Computed values

compound & space group & method & remark & result \\
\hline
(01$\bar{1}$8)-oriented CdZnSeS surface & R3m, no. 160 & r2SCAN+rVV10 & - & surface energy per unit area 0.57 J/m2 \\
NpTe2 & P4/nmm & DFT (r2SCAN) & - & enthalpy of formation -1.26 eV atom⁻¹ \\
Cu$_{2}$O doped to 10^15 cm⁻³ with sodium, grown at 500 °C in 10^0 bar of hydrogen with the anion chemical potential a fraction 1 of the way from the anion-poor to the anion-rich limit, and subsequently annealed at 500 °C & - & VASP (PBEsol) & hydrogen from H2 or its compound with the anion, whichever gives it the lower chemical potential & acceptor ionization energy E$_{A}$ 0.145 eV; log₁₀ of the concentration of compensating charges in cm⁻³ 13.43 \\
−0.5% strained Pt$_{3}$Ag/Re(0001) surface at 180 °C & - & RPBE & - & minimum site-exchange energy with the second layer 0.74 eV \\